First-principles data

[r2SCAN+rVV10] hexagonal TiU3Sb5 in P6_3/mcm: density = 10.04 g/cm³, energy above competing phases = -64 meV/atom, cohesive energy = 4.78 eV/atom, states at Fermi level = 0.66 per eV per atom
[DFT-HSE06] cubic SrBa2SeO6 in Fm-3m: volume = 14.6 Å³/atom
[r2SCAN+rVV10] PdTeCl in C2/m: formation energy = -0.52 eV/atom
[DFT-r2SCAN] RbNa2AuO2 in Pnnm: magnetic moment = 0.00 μB/atom
[HSEsol] trigonal Ag2BaS2 in P-3m1: theoretical least direct gap = 1.90 eV, density = 5.98 g/cm³
[r2SCAN+U+V (U and V by linear response)] K2Ni2CoF9 in P3m1, element: Co: largest moment of an atom by r2SCAN+U+V = 3.15 μB
[DFT-r2SCAN] hexagonal GeO2 in P6_3mc: magnetic moment = 0.00 μB/atom
[r2SCAN+rVV10] W2ON2 in R3m: density = 12.54 g/cm³, cohesive energy = 6.68 eV/atom, states at Fermi level = 0.114 per eV per atom